Simulation summary

Compound & Case & Theory & Remark & Result \\
\hline
the reaction H2O* → OH* + H* on Mo/Si-terminated tetragonal MoSi2(110) & - & optB88-vdW//rev-vdW-DF2 & the same calculation in rev-vdW-DF2 missed its lab check & activation barrier from the adsorbed reactant 0.99 eV; energy of the transition state relative to the gas-phase reactant 0.27 eV \\
CHC(O)CC(C)O* → CC(O)CC(C)O* + H* on Mo(321) & - & optB88-vdW//rev-vdW-DF2 & the same calculation in rev-vdW-DF2 missed its lab check & activation barrier from the adsorbed reactant 1.01 eV \\
Al–ligand bond scission in adsorbed Al(N(CH$_{3}$)$_{2}$)3Cl yielding surface-bound Al(N(CH$_{3}$)$_{2}$)2Cl and N(CH$_{3}$)$_{2}$ fragments on Al/Co-terminated CoAl(110) & - & optB88-vdW//rev-vdW-DF2 & the same calculation in rev-vdW-DF2 missed its lab check; the program warned about an electronic state & activation barrier from the adsorbed reactant 0.52 eV \\
dissociation of adsorbed CH$_{3}$N into adsorbed CH$_{3}$ and N on the Co/Si-terminated CoSi$_{2}$(110) surface & - & optB88-vdW//rev-vdW-DF2 & the same calculation in rev-vdW-DF2 missed its lab check & activation barrier from the adsorbed reactant 2.25 eV \\
the reaction RuOF4* → RuF4* + O* on Ru(0001) & - & optB88-vdW//rev-vdW-DF2 & the same calculation in rev-vdW-DF2 missed its lab check; the saddle has no imaginary mode on a rigid slab & activation barrier from the adsorbed reactant 0.05 eV; energy of the transition state relative to the gas-phase reactant -4.64 eV \\
RuH$_{2}$* → RuH* + H* on the Al-terminated RuAl(100) surface & - & RPBE//rev-vdW-DF2 & - & activation barrier from the adsorbed reactant 1.18 eV \\
formation of TiI* and an adsorbed iodine atom from TiI$_{2}$* on silicon-terminated C49-type TiSi$_{2}$(021) (Miller indices for a < c < b) & - & RPBE//rev-vdW-DF2 & - & activation barrier from the adsorbed reactant 0.45 eV \\
CH$_{3}$CH$_{2}$CH$_{2}$* → CH$_{3}$CH$_{2}$CH* + H* on Rh(211) & - & RPBE//rev-vdW-DF2 & - & activation barrier from the adsorbed reactant 0.32 eV \\
CH$_{4}$* → CH$_{3}$* + H* on Ir(111) precovered with 5.8 I/nm² & 1.03 nm² of surface per periodic cell & rev-vdW-DF2 & this method missed its lab check on clean surfaces' barriers & activation barrier from the adsorbed reactant 0.89 eV; reverse activation barrier from the separately adsorbed products 0.83 eV; energy of the transition state relative to the gas-phase reactant 0.66 eV; energy of the transition state less that on the clean surface, both relative to the gas 0.21 eV \\
dissociation of SiH$_{2}$N(C(CH$_{3}$)(NCH$_{3}$))(CH$_{3}$)* into Me-amd* and SiH$_{2}$* on Cu(111) & Me-amd: N,N'-dimethylacetamidinate & optB88-vdW//rev-vdW-DF2 & the same calculation in rev-vdW-DF2 missed its lab check & activation barrier from the adsorbed reactant 0.82 eV \\
the reaction Al(CH3)ClI* → Al(CH3)Cl* + I* on Al-terminated θ-CuAl2(001) & - & optB88-vdW//rev-vdW-DF2 & the same calculation in rev-vdW-DF2 missed its lab check & activation barrier from the adsorbed reactant 0.20 eV; energy of the transition state relative to the gas-phase reactant -1.71 eV \\
the reaction CHC* → CH* + C* on Co/Si-terminated CoSi(100) & - & optB88-vdW//rev-vdW-DF2 & the same calculation in rev-vdW-DF2 missed its lab check & activation barrier from the adsorbed reactant 1.55 eV \\
SiHN(CH$_{3}$)$_{2}$* → SiN(CH$_{3}$)$_{2}$* + H* on the Si-terminated NbSi$_{2}$(10$\bar{1}$2) surface & - & optB88-vdW//rev-vdW-DF2 & the same calculation in rev-vdW-DF2 missed its lab check & activation barrier from the adsorbed reactant 0.16 eV \\
NO(a) → N(a) + O(a) dissociation step on the Si-terminated (112) facet of tetragonal WSi$_{2}$ & - & r²SCAN+rVV10//rev-vdW-DF2 & the same calculation in rev-vdW-DF2 missed its lab check; the surface itself rearranges & activation barrier from the adsorbed reactant 0.24 eV \\
the reaction H2* → 2 H* on Si-terminated TaSi2(10-12) & - & rev-vdW-DF2 & this method missed its lab check; DFT didn't follow the whole path & activation barrier from the adsorbed reactant 0.57 eV; energy of the transition state relative to the gas-phase reactant 0.51 eV \\